{"compound": "amorphous oxide of In and Zn in the atomic ratio 1:2", "system": "In atom (neighbours O at 2.12, 2.12, 2.18 and 2.30 Å; nearest metal Zn at 3.00 Å; 2.17 Å from the defect) with the most spin in its sphere at an O vacancy (charge +1; the missing O was bonded to 1 In and 3 Zn; nearest metals In at 2.2 Å, Zn at 2.4 Å, Zn at 2.5 Å, Zn at 2.6 Å and Zn at 3.3 Å)", "method": "LAK on r2SCAN geometries", "remark": "a learned potential made the glass; the structure isn't a minimum in HSE06; it may ionize in a larger cell; this form is never the stable one in HSE06", "l = 0 component of the spin population in the atom's PAW augmentation sphere [electrons]": 0.125, "atomic p spin population (PAW sphere) [electrons]": 0.083, "l = 2 spin population in the atom's PAW augmentation sphere [electrons]": -0.001}
{"compound": "a-InGaZnO (In:Ga:Zn = 1:1:2)", "system": "In atom (neighbours O at 2.09, 2.12, 2.20, 2.28 and 2.40 Å; nearest metal Zn at 3.21 Å; 2.24 Å from the defect) at an O vacancy (charge +1; the missing O was bonded to 2 In and 1 Ga; nearest metals Ga at 1.8 Å, In at 2.2 Å, In at 2.2 Å, Ga at 3.3 Å and Ga at 3.5 Å)", "method": "LAK on r2SCAN geometries", "remark": "a learned potential made the glass; it may ionize in a larger cell; this form is never the stable one in HSE06", "l = 0 component of the spin population in the atom's PAW augmentation sphere [electrons]": 0.027, "atomic p spin population (PAW sphere) [electrons]": 0.021, "l = 2 spin population in the atom's PAW augmentation sphere [electrons]": 0.008}
{"compound": "amorphous oxide of In and Zn in the atomic ratio 5:1", "system": "Zn atom (neighbours O at 1.94, 2.03 and 2.07 Å; H at 1.72 and 1.77 Å; nearest metal Zn at 2.82 Å; 1.72 Å from the defect) at an O vacancy holding two H (charge +1; as two H on metals; the missing O was bonded to 4 In and 1 Zn; nearest metals Zn at 1.9 Å, In at 2.4 Å, In at 2.6 Å, In at 2.8 Å and In at 2.8 Å)", "method": "LAK on r2SCAN geometries", "remark": "a learned potential made the glass; the structure isn't a minimum in HSE06; this form is never the stable one in HSE06", "l = 0 component of the spin population in the atom's PAW augmentation sphere [electrons]": -0.014, "atomic p spin population (PAW sphere) [electrons]": -0.009, "l = 2 spin population in the atom's PAW augmentation sphere [electrons]": 0.076}
{"compound": "amorphous In-Ga-Zn oxide (In:Ga:Zn = 1:3:2)", "system": "O atom (neighbours Ga at 1.89 Å (which has 4 O), Ga at 1.94 Å (4 O), In at 2.18 Å (5 O), Zn at 2.28 Å (4 O); 2.11 Å from the defect) at an O vacancy (charge +1; the missing O was bonded to 1 In, 1 Ga and 1 Zn; nearest metals Zn at 1.7 Å, Ga at 1.9 Å, In at 2.6 Å, Ga at 3.0 Å and Ga at 3.0 Å)", "method": "LAK on r2SCAN geometries", "remark": "a learned potential made the glass; this form is never the stable one in HSE06", "l = 0 component of the spin population in the atom's PAW augmentation sphere [electrons]": 0.008, "atomic p spin population (PAW sphere) [electrons]": 0.043}
{"compound": "amorphous oxide of Ga and Zn in the atomic ratio 5:1", "system": "Ga atom (neighbours O at 1.82, 1.83 and 1.89 Å; nearest metal Ga at 2.72 Å; 1.71 Å from the defect) with the most spin in its sphere at an O vacancy (charge +1; the missing O was bonded to 3 Ga; nearest metals Ga at 1.6 Å, Ga at 1.7 Å, Ga at 2.6 Å, Ga at 3.3 Å and Ga at 3.4 Å)", "method": "r2SCAN", "remark": "a learned potential made the glass; the structure isn't a minimum in HSE06; this form is never the stable one in HSE06", "l = 0 component of the spin population in the atom's PAW augmentation sphere [electrons]": 0.048, "atomic p spin population (PAW sphere) [electrons]": 0.086, "l = 2 spin population in the atom's PAW augmentation sphere [electrons]": 0.011}
{"compound": "a-InGaZnO4 (low density, 5.24 g/cc)", "system": "In atom (neighbours O at 2.04, 2.09, 2.10, 2.11 and 2.26 Å; nearest metal Zn at 2.85 Å; 6.44 Å from the defect) at an O vacancy holding one H (charge 0; as H on metal; the missing O was bonded to 2 Ga and 2 Zn; nearest metals Ga at 1.7 Å, Zn at 2.5 Å, Ga at 2.9 Å, In at 3.3 Å and Zn at 3.5 Å)", "method": "LAK on r2SCAN geometries", "remark": "a learned potential made the glass; this form is never the stable one in HSE06", "l = 0 component of the spin population in the atom's PAW augmentation sphere [electrons]": 0.002, "atomic p spin population (PAW sphere) [electrons]": 0.002, "l = 2 spin population in the atom's PAW augmentation sphere [electrons]": 0.001}
{"compound": "a-InGaZnO (In:Ga:Zn = 4:1:1)", "system": "In atom (neighbours O at 2.03, 2.06, 2.10 and 2.14 Å; nearest metal Ga at 3.41 Å; 4.33 Å from the defect) at an O vacancy (charge +1; the missing O was bonded to 4 In; nearest metals In at 1.8 Å, In at 2.1 Å, In at 2.2 Å, In at 2.6 Å and In at 3.6 Å)", "method": "HSE06 on r2SCAN geometries", "remark": "a learned potential made the glass; this form is never the stable one in HSE06", "l = 0 component of the spin population in the atom's PAW augmentation sphere [electrons]": 0.003, "atomic p spin population (PAW sphere) [electrons]": 0.001, "l = 2 spin population in the atom's PAW augmentation sphere [electrons]": 0.000}
{"compound": "amorphous oxide of In and Ga in the atomic ratio 1:5", "system": "H atom (neighbours Ga at 1.57 Å (which has 3 O), In at 2.10 Å (5 O); nearest O at 2.56 and 2.56 Å) at an O vacancy holding one H (charge 0; as H on metal; the missing O was bonded to 1 In and 2 Ga; nearest metals Ga at 1.8 Å, In at 2.1 Å, Ga at 2.7 Å, Ga at 3.5 Å and Ga at 3.6 Å)", "method": "r2SCAN", "remark": "a learned potential made the glass; it may ionize in a larger cell; this form is never the stable one in HSE06", "l = 0 component of the spin population in the atom's PAW augmentation sphere [electrons]": 0.004}
{"compound": "amorphous oxide of Ga and Zn in the atomic ratio 1:5", "system": "Ga atom (neighbours O at 1.86, 1.86 and 1.87 Å; nearest metal Zn at 2.96 Å; 1.63 Å from the defect) with the most spin in its sphere at an O vacancy (charge +1; the missing O was bonded to 2 Ga and 1 Zn; nearest metals Ga at 1.6 Å, Zn at 2.0 Å, Ga at 2.9 Å, Zn at 3.0 Å and Ga at 3.4 Å)", "method": "r2SCAN", "remark": "a learned potential made the glass; this form is never the stable one in HSE06", "l = 0 component of the spin population in the atom's PAW augmentation sphere [electrons]": 0.100, "atomic p spin population (PAW sphere) [electrons]": 0.105, "l = 2 spin population in the atom's PAW augmentation sphere [electrons]": 0.008}
{"compound": "a-InGaZnO (In:Ga:Zn = 2:1:1)", "system": "In atom (neighbours O at 2.16, 2.21, 2.22, 2.24, 2.25 and 2.29 Å; nearest metal Ga at 3.13 Å; 4.91 Å from the defect) at an O vacancy (charge +1; the missing O was bonded to 1 In, 1 Ga and 1 Zn; nearest metals Zn at 1.7 Å, Ga at 2.0 Å, In at 2.2 Å, Ga at 2.8 Å and Zn at 3.5 Å)", "method": "LAK on r2SCAN geometries", "remark": "a learned potential made the glass; it may ionize in a larger cell; this form is never the stable one in HSE06", "l = 0 component of the spin population in the atom's PAW augmentation sphere [electrons]": 0.001, "atomic p spin population (PAW sphere) [electrons]": 0.001, "l = 2 spin population in the atom's PAW augmentation sphere [electrons]": 0.001}
{"compound": "amorphous oxide of Ga and Zn in the atomic ratio 2:1", "system": "O atom (neighbours Ga at 1.85 Å (which has 4 O), Ga at 1.87 Å (4 O), Zn at 1.94 Å (4 O); 5.59 Å from the defect) at an O vacancy holding one H (charge 0; as H on metal; the missing O was bonded to 2 Ga and 2 Zn; nearest metals Zn at 1.7 Å, Ga at 2.1 Å, Zn at 2.4 Å, Ga at 2.5 Å and Ga at 3.5 Å)", "method": "LAK on r2SCAN geometries", "remark": "a learned potential made the glass; this form is never the stable one in HSE06", "l = 0 component of the spin population in the atom's PAW augmentation sphere [electrons]": 0.011, "atomic p spin population (PAW sphere) [electrons]": 0.056}
{"compound": "a-InGaZnO (In:Ga:Zn = 3:1:2)", "system": "Zn atom (neighbours O at 1.92, 2.00, 2.05 and 2.05 Å; H at 1.90 Å; nearest metal Ga at 3.00 Å; 1.9 Å from the defect) at interstitial H (charge 0; as H on metal; nearest metals Zn at 1.9 Å, In at 2.1 Å, In at 2.4 Å, Zn at 2.8 Å and In at 3.3 Å)", "method": "r2SCAN", "remark": "a learned potential made the glass; the structure isn't a minimum in HSE06; this form is never the stable one in HSE06", "l = 0 component of the spin population in the atom's PAW augmentation sphere [electrons]": -0.006, "atomic p spin population (PAW sphere) [electrons]": -0.007, "l = 2 spin population in the atom's PAW augmentation sphere [electrons]": 0.055}
{"compound": "a-InGaZnO (In:Ga:Zn = 1:2:1)", "system": "Zn atom (neighbours O at 1.95, 1.98, 2.01 and 2.04 Å; nearest metal Ga at 3.01 Å; 3.17 Å from the defect) at interstitial H (charge 0; as H on metal; nearest metals Zn at 1.6 Å, Ga at 2.6 Å, Zn at 3.2 Å, Ga at 3.4 Å and In at 3.4 Å)", "method": "HSE06 on r2SCAN geometries", "remark": "a learned potential made the glass; the structure isn't a minimum in HSE06; this form is never the stable one in HSE06", "l = 0 component of the spin population in the atom's PAW augmentation sphere [electrons]": -0.002, "atomic p spin population (PAW sphere) [electrons]": -0.001, "l = 2 spin population in the atom's PAW augmentation sphere [electrons]": 0.002}
{"compound": "amorphous In-Ga-Zn oxide (In:Ga:Zn = 1:3:6)", "system": "Zn atom (neighbours O at 1.90, 1.93, 1.99 and 2.06 Å; nearest metal Ga at 2.71 Å; 4.25 Å from the defect) at an O vacancy (charge +1; the missing O was bonded to 2 Ga and 2 Zn; nearest metals Ga at 1.9 Å, Zn at 2.4 Å, Zn at 2.4 Å, Ga at 2.7 Å and Ga at 3.5 Å)", "method": "LAK on r2SCAN geometries", "remark": "a learned potential made the glass; this form is never the stable one in HSE06", "l = 0 component of the spin population in the atom's PAW augmentation sphere [electrons]": 0.001, "atomic p spin population (PAW sphere) [electrons]": 0.002, "l = 2 spin population in the atom's PAW augmentation sphere [electrons]": 0.002}
{"compound": "amorphous In-Ga-Zn oxide (In:Ga:Zn = 5:1:3)", "system": "Zn atom (neighbours O at 1.94, 2.01, 2.03 and 2.14 Å; nearest metal In at 2.71 Å; 2.43 Å from the defect) at an O vacancy holding one H (charge 0; as H on metal; the missing O was bonded to 2 In, 1 Ga and 1 Zn; nearest metals Ga at 2.0 Å, In at 2.1 Å, In at 2.2 Å, Zn at 2.4 Å and In at 3.4 Å)", "method": "HSE06 on r2SCAN geometries", "remark": "a learned potential made the glass; this form is never the stable one in HSE06", "l = 0 component of the spin population in the atom's PAW augmentation sphere [electrons]": 0.014, "atomic p spin population (PAW sphere) [electrons]": 0.030, "l = 2 spin population in the atom's PAW augmentation sphere [electrons]": 0.020}
{"compound": "a-InGaZnO (In:Ga:Zn = 2:1:2)", "system": "In atom (neighbours O at 2.08, 2.09, 2.10 and 2.10 Å; nearest metal Zn at 3.19 Å; 4.7 Å from the defect) at an O vacancy (charge +1; the missing O was bonded to 1 In, 1 Ga and 1 Zn; nearest metals Ga at 1.7 Å, Zn at 2.0 Å, In at 2.1 Å, In at 3.3 Å and Zn at 3.4 Å)", "method": "HSE06 on r2SCAN geometries", "remark": "a learned potential made the glass; the structure isn't a minimum in HSE06; this form is never the stable one in HSE06", "l = 0 component of the spin population in the atom's PAW augmentation sphere [electrons]": 0.002, "atomic p spin population (PAW sphere) [electrons]": 0.001, "l = 2 spin population in the atom's PAW augmentation sphere [electrons]": 0.001}